Computed values

PBEsol run on orthorhombic ordered AlAs0.2Sb0.8 (space group Imm2) finished: electron effective mass = 0.11 m0
PBEsol run on tetragonal ordered Hf0.25Zr0.5Ti0.25O2 (space group P-42m), (001) biaxial strain, ε = +1.5% (remark: doubtful) finished: electron effective mass = 2.00 m0
PBE run on rhombohedral ordered SrClBr0.5I0.5 (space group R3m), (0001) biaxial strain, ε = +2.4% finished: electron effective mass = 0.35 m0
PW91 run on rhombohedral ordered Hg0.4Mg0.6S0.8Se0.2 (space group R3m), (0001) biaxial strain, ε = +2% finished: electron effective mass = 0.10 m0
r2SCAN run on anatase-type stannic oxide, (001) biaxial strain, ε = +2.4% finished: electron effective mass = 0.25 m0 [lab value: unstrained SnO2 (P42/mnm): electron mass = 0.3 m_e (density-of-states)]
PBE run on trigonal ordered Hg0.5Zn0.5S (space group P3m1) finished: electron effective mass = 0.08 m0
r2SCAN+rVV10 run on rhombohedral ordered InGa0.5Al0.5O3 (space group R3) finished: electron effective mass = 0.26 m0
SCAN run on tetragonal Sn2HfBa3O9 (space group P4/mmm) finished: electron effective mass = 0.27 m0
PBEsol run on Sn3N4 (space group I-43d), at 15 GPa finished: electron effective mass = 0.11 m0
PBEsol run on RbCdBr3 (space group Pm-3m) finished: electron effective mass = 0.15 m0
PBEsol run on Sc2In2BN5 (space group R3m) finished: electron effective mass = 0.35 m0
PBEsol run on monoclinic ordered In0.25Ga0.25Al0.5N (space group Pm), (010) biaxial strain, ε = -1.2% finished: electron effective mass = 0.20 m0
LDA run on trigonal AlGaYN3 (space group P3m1) finished: electron effective mass = 0.23 m0
PBEsol run on tetragonal LuTaO4 (lutetium tantalate) (space group I41/amd) finished: electron effective mass = 0.54 m0
rev-vdW-DF2 run on W3MoSe8 (space group Pmm2), -0.8% uniaxial strain along [100] (remark: doubtful) finished: electron effective mass = 0.74 m0
r2SCAN run on RbLuPI (space group R3m), at 4 GPa finished: electron effective mass = 0.69 m0
RPBE run on hexagonal NbGaC2 (space group P63mc) (remark: doubtful: the gap is so narrow that the bands may be inverted) finished: electron effective mass = 0.41 m0
PBEsol run on rhombohedral SnBi2ZnO6 (space group R3) finished: electron effective mass = 1.07 m0
PBEsol run on monoclinic Sc2GeSnO7 (space group Cm) finished: electron effective mass = 0.50 m0
r2SCAN run on tetragonal Hf2ZrCa3O9 (space group P4/mmm) finished: electron effective mass = 0.53 m0
PBE run on rhombohedral TiMg2GeO6 (space group R3), at 15 GPa finished: electron effective mass = 1.53 m0
PBE run on rhombohedral ordered In0.25Al0.75P (space group R3m) finished: electron effective mass = 0.35 m0
PBE run on tetragonal WTiO5 (space group I4mm) (remark: doubtful) finished: electron effective mass = 0.39 m0
PBE run on CdZn2Se3 (space group P3m1), +1% uniaxial strain along [11-20] finished: electron effective mass = 0.08 m0
LDA run on cubic Al4P3N (space group P-43m) finished: electron effective mass = 0.23 m0
mBJ run on monoclinic ordered MgSn0.5Ge0.5N2 (space group Pc), (100) biaxial strain, ε = -0.75% finished: electron effective mass = 0.29 m0
r2SCAN run on Sc2YGa2N5 (space group R3m) finished: electron effective mass = 0.45 m0
PBE+D3 run on orthorhombic ordered Sn0.25Si0.75O2 (space group Imm2) finished: electron effective mass = 0.36 m0
GLLB-SC run on Ga8P7Sb (space group Cm) finished: electron effective mass = 0.17 m0
PBEsol run on monoclinic ordered ScMg0.5Cd0.5InO4 (space group Pm) finished: electron effective mass = 0.35 m0
LDA run on InGa2AlO6 (space group Cm), at 6 GPa finished: electron effective mass = 0.23 m0
r2SCAN+D3(BJ) run on ferroelectric LN (space group R3c), -3% [1-100] uniaxial strain (remark: doubtful) finished: electron effective mass = 1.27 m0